GGA-PBEsol run on monoclinic Ag8Sn3 (C2/m, no. 12) finished: electronic density of states near the Fermi level (within about 0.4 eV) = 0.306 states/eV per atom, polycrystalline shear modulus in the Voigt-Reuss-Hill approximation = 21.75 GPa, Young's modulus E in the Hill approximation = 60.68 GPa, ν_VRH = 0.395, polycrystalline longitudinal elastic wave velocity v_l = 3.548 km s⁻¹, speed of sound (shear waves, polycrystal) = 1.477 km s⁻¹
HSE run on orthorhombic TaNbNi2Si2 (Pmn2_1, no. 31), at 4 GPa finished: electronic density of states near the Fermi level (within about 0.4 eV) = 0.390 states/eV per atom
GGA-PBEsol run on TiNbW2Al12 (Pmmm), +0.5% uniaxial strain along [100] finished: electronic density of states near the Fermi level (within about 0.4 eV) = 0.353 states/eV per atom, energy relative to the unstrained structure = 0.189 meV per atom, σ_uniaxial (tensile > 0) = 0.774 GPa
BEEF-vdW run on orthorhombic Ti5TaCo6 (Cmmm, no. 65) finished: electronic density of states near the Fermi level (within about 0.4 eV) = 1.083 states/eV per atom, near-E_F spin polarization = 27.40 %, largest single-site spin moment (m_max) = 1.085 μB
r²SCAN run on ZrTa2Fe3 (P4/mmm), spins ferromagnetic finished: electronic density of states near the Fermi level (within about 0.4 eV) = 0.708 states/eV per atom, near-E_F spin polarization = 29.43 %, largest single-site spin moment (m_max) = 1.443 μB
optB88-vdW run on tetragonal IrPdNi4Ge4Si2 (I4mm, no. 107), +2.4% biaxial strain in the (100) plane finished: electronic density of states near the Fermi level (within about 0.4 eV) = 0.482 states/eV per atom
AM05 run on monoclinic Fe2CoMn3 (P2/m, no. 10) finished: electronic density of states near the Fermi level (within about 0.4 eV) = 1.316 states/eV per atom, largest single-site spin moment (m_max) = 0.978 μB
r²SCAN run on orthorhombic Zr3Pd3Al2Ga (Amm2, no. 38), Amm2 order with 50% unlike pairs finished: electronic density of states near the Fermi level (within about 0.4 eV) = 0.455 states/eV per atom, energy relative to the Amm2 ordering with 33% unlike pairs = -0.672 meV per atom
HSE run on rhombohedral HfZr7C4As (R3m, no. 160) finished: electronic density of states near the Fermi level (within about 0.4 eV) = 0.279 states/eV per atom
GGA-PBEsol run on CrWN2 (Cm), -2.25% biaxial strain in the (001) plane, other dimensions held finished: electronic density of states near the Fermi level (within about 0.4 eV) = 0.485 states/eV per atom, largest single-site spin moment (m_max) = 1.810 μB, average in-plane stress (tensile positive) = -18.68 GPa
TM run on tetragonal MnCo2Pd9 (P4/mmm, no. 123), on the lattice of MnCo2Ni9 finished: electronic density of states near the Fermi level (within about 0.4 eV) = 0.943 states/eV per atom, near-E_F spin polarization = -13.34 %, largest single-site spin moment (m_max) = 3.295 μB
GGA-PBEsol run on monoclinic Ga5Al3N5As3 (Pm, no. 6) finished: electronic density of states near the Fermi level (within about 0.4 eV) = 0.197 states/eV per atom
rev-vdW-DF2 run on tetragonal MgCu5O6 (P4mm, no. 99), at 3 GPa finished: electronic density of states near the Fermi level (within about 0.4 eV) = 0.418 states/eV per atom
HSE run on orthorhombic HfTaNbWSi2 (Amm2, no. 38) finished: electronic density of states near the Fermi level (within about 0.4 eV) = 0.469 states/eV per atom
GGA-PBEsol run on orthorhombic Ti4Mn2Rh4Au2Al3Ga (Fmm2, no. 42), +1.5% uniaxial strain along [010] finished: electronic density of states near the Fermi level (within about 0.4 eV) = 0.453 states/eV per atom, energy relative to the unstrained structure = 1.844 meV per atom, σ_uniaxial (tensile > 0) = 2.802 GPa
optPBE-vdW run on monoclinic Co2PtFe8 (C2/m, no. 12) finished: electronic density of states near the Fermi level (within about 0.4 eV) = 0.752 states/eV per atom, near-E_F spin polarization = -42.91 %, largest single-site spin moment (m_max) = 2.705 μB
DFT-LDA run on cubic zirconium dodecaboride (Fm-3m, no. 225), +1% biaxial strain in the (001) plane finished: electronic density of states near the Fermi level (within about 0.4 eV) = 0.103 states/eV per atom
r2SCAN-L run on trigonal NbMoS4 (P-3m1, no. 164), on the lattice of NbMoSe4 finished: electronic density of states near the Fermi level (within about 0.4 eV) = 0.399 states/eV per atom
HSE run on Hf4Fe4Cu2Rh2AlIn3 (Fmm2), +1% biaxial strain in the (001) plane finished: electronic density of states near the Fermi level (within about 0.4 eV) = 0.260 states/eV per atom, near-E_F spin polarization = 9.88 %
GGA-PBEsol run on Sc2PdRh (P4/mmm), on the lattice of Sc2NiPd finished: electronic density of states near the Fermi level (within about 0.4 eV) = 0.547 states/eV per atom
SCAN+rVV10 run on monoclinic Sr2W3O8 (C2/m, no. 12), on the lattice of Sr2V3O8 (remark: doubtful: a missing or small moment may come from starting with too little spin, or none) finished: electronic density of states near the Fermi level (within about 0.4 eV) = 0.409 states/eV per atom
r²SCAN run on tetragonal Ba3V2O6 (I4/mmm, no. 139) finished: electronic density of states near the Fermi level (within about 0.4 eV) = 0.400 states/eV per atom, near-E_F spin polarization = 84.39 %
SOGGA11 run on orthorhombic NbSn2 (Fddd, no. 70), +0.8% biaxial strain in the (001) plane finished: electronic density of states near the Fermi level (within about 0.4 eV) = 0.538 states/eV per atom
GGA-PBEsol run on U2Ru3Al (P63/mmc) finished: electronic density of states near the Fermi level (within about 0.4 eV) = 1.656 states/eV per atom